Ba2ZrGeO6 (space group Fm-3m), neutral Zr vacancy, 40-atom cell, from the pure elements by PET-OMat-S (machine-learned potential) => defect formation energy 13.79 eV
orthorhombic ordered La2AsTe0.5S0.5 (space group Imma, orthorhombic), neutral vacancy on the La sublattice (V_La) (next to 3 As, 1 S and 2 Te), 32-atom cell, from the pure elements by DFT (LDA) => defect formation energy 3.62 eV
tetragonal CaMgNiGe2 (space group I-4m2, tetragonal), neutral vacancy on the Ni sublattice (V_Ni), 25-atom cell, from the pure elements by DFT-PBEsol => defect formation energy 0.97 eV
Ga2AlAs3 (space group R3), neutral As vacancy (site 3 of 4), 48-atom cell, from the pure elements by DFT (LDA) (remark: doubtful: it includes the strain energy of another functional's geometry) => defect formation energy 3.45 eV
Zr2TiMoC4 (space group R3m), neutral C interstitial, 32-atom cell, from the pure elements by DFT-PBEsol => defect formation energy 3.10 eV
Pd3In (space group P63/mmc), neutral In-on-Pd antisite, 24-atom cell, Pd-rich by DFT-PBEsol (remark: doubtful) => defect formation energy 0.83 eV
tetragonal Ca2Zn4AlGe3 (space group P-4m2, tetragonal), neutral Al interstitial (Al_i), 40-atom cell, from the pure elements by DFT-r2SCAN (remark: doubtful: a label or description may not fit the structure that was computed) => defect formation energy 2.97 eV
InGa3Al3As7 (space group R3m), neutral Al-on-As antisite (site 3 of 7), 42-atom cell, from the pure elements by DFT-HSE06 (remark: doubtful: it includes the strain energy of another functional's geometry) => defect formation energy 3.17 eV
orthorhombic FePtPdNi5 (space group Pmmm, orthorhombic), neutral Pt antisite on the Pd site (Pt_Pd), 32-atom cell, from the pure elements by PET-OMat-S (machine-learned potential) => defect formation energy -0.33 eV
cubic K3CrH6 (space group Fm-3m, cubic), neutral vacancy on the K sublattice (V_K) (6-fold site), 40-atom cell, from the pure elements by PET-OMat-S (machine-learned potential) => defect formation energy 0.99 eV
tetragonal silver tetraiodocadmate (space group I-42m, tetragonal), neutral vacancy on the I sublattice (V_I), 35-atom cell, from the pure elements by DFT-HSE06 (remark: doubtful: it includes the strain energy of another functional's geometry) => defect formation energy 3.07 eV
CaTlTeI (space group R3m), neutral I interstitial, 28-atom cell, from the pure elements by r²SCAN+rVV10 => defect formation energy 0.75 eV
Al5As4Sb (space group Imm2), neutral Sb-on-Al antisite (next to 4 As), 30-atom cell, from the pure elements by r²SCAN+rVV10 => defect formation energy 2.89 eV
tetragonal ordered YSc1.5In1.5N4 (space group P-4m2, tetragonal), neutral Y antisite on the In site (Y_In) (site 1 of 3), 32-atom cell, from the pure elements by DFT-r2SCAN => defect formation energy -4.22 eV
cubic Laves phase PuPt2, neutral vacancy on the Pu sublattice (V_Pu), 24-atom cell, Pt-rich by optB88-vdW (remark: doubtful: it includes the strain energy of another functional's geometry) => defect formation energy -0.18 eV
triclinic In7As6Sb (space group P1, triclinic), neutral vacancy on the As sublattice (V_As) (site 3 of 6), 28-atom cell, from the pure elements by DFT-PBEsol => defect formation energy 2.26 eV
TiNiZnIn (space group F-43m), neutral Zn vacancy, 32-atom cell, from the pure elements by DFT-r2SCAN => defect formation energy -0.34 eV
tetragonal Ti2Pt9In (space group P4/mmm, tetragonal), neutral In antisite on the Pt site (In_Pt) (site 2 of 4), 24-atom cell, from the pure elements by DFT-HSE06 (remark: doubtful: it includes the strain energy of another functional's geometry) => defect formation energy 0.75 eV
In4Al2P5Sb (space group P1), neutral Al-on-In antisite (site 4 of 4), 48-atom cell, from the pure elements by DFT-PBEsol => defect formation energy -0.62 eV
trigonal Ba3SSe2 (space group P-3m1, trigonal), neutral vacancy on the Se sublattice (V_Se), 24-atom cell, from the pure elements by PBEsol+D3(BJ) (remark: doubtful) => defect formation energy 5.52 eV
triclinic ordered PbSn4Se2.5Te2.5 (space group P1, triclinic), neutral Sn antisite on the Pb site (Sn_Pb) (next to 6 Se), 40-atom cell, from the pure elements by r²SCAN+rVV10 (remark: doubtful: it includes the strain energy of another functional's geometry) => defect formation energy 0.53 eV
tetragonal ordered In0.25Ga0.5Al0.25P (space group I-4, tetragonal), neutral In antisite on the Ga site (In_Ga) (site 1 of 2), 40-atom cell, from the pure elements by DFT-HSE06 (remark: doubtful: it includes the strain energy of another functional's geometry) => defect formation energy 0.54 eV
orthorhombic Fe6PtNi5 (space group Cmmm, orthorhombic), neutral vacancy on the Fe sublattice (V_Fe) (next to 4 Fe, 7 Ni and 1 Pt), 36-atom cell, from the pure elements by DFT-HSE06 (remark: doubtful: it includes the strain energy of another functional's geometry) => defect formation energy 1.37 eV
cubic NbMoCr4 (space group F-43m, cubic), neutral vacancy on the Cr sublattice (V_Cr), 24-atom cell, from the pure elements by DFT-PBEsol => defect formation energy 2.24 eV
Rb5AuO2Po (space group P4/mmm), neutral Rb vacancy (10-fold site), 36-atom cell, from the pure elements by vdW-DF-cx (remark: doubtful: it includes the strain energy of another functional's geometry) => defect formation energy 2.43 eV
Pb2HfTiO6 (space group Cm), neutral O vacancy (site 4 of 4), 30-atom cell, from the pure elements by MACE-MPA-0 (machine-learned potential) => defect formation energy 5.13 eV
monoclinic YPb2SbO6 (space group C2/m, monoclinic), neutral Y antisite on the Sb site (Y_Sb), 40-atom cell, from the pure elements by r²SCAN+rVV10 => defect formation energy -1.17 eV
monoclinic In5GaAs5Sb (space group Cm, monoclinic), neutral As interstitial (As_i), 36-atom cell, from the pure elements by PET-OMAD-S+D3(BJ) (machine-learned potential) => defect formation energy 2.02 eV
orthorhombic La2RhNi8Al (space group Cmmm, orthorhombic), neutral vacancy on the Ni sublattice (V_Ni) (next to 1 Al, 3 La, 7 Ni and 1 Rh), 36-atom cell, from the pure elements by DFT-HSE06 (remark: doubtful: it includes the strain energy of another functional's geometry) => defect formation energy 0.85 eV
tetragonal Mo5Pt4 (space group I4/mmm, tetragonal), neutral vacancy on the Mo sublattice (V_Mo) (next to 6 Mo and 6 Pt), 27-atom cell, Mo-rich by SG4 (remark: doubtful: it includes the strain energy of another functional's geometry) => defect formation energy 2.80 eV
tetragonal SrRuFeGe2 (space group I-4m2, tetragonal), neutral vacancy on the Ru sublattice (V_Ru), 25-atom cell, from the pure elements by DFT-PBEsol => defect formation energy 0.83 eV
Ba2PtZn3Ga4 (space group P-4m2), neutral Ba interstitial, 30-atom cell, from the pure elements by SOGGA11 (remark: doubtful: it includes the strain energy of another functional's geometry) => defect formation energy 3.91 eV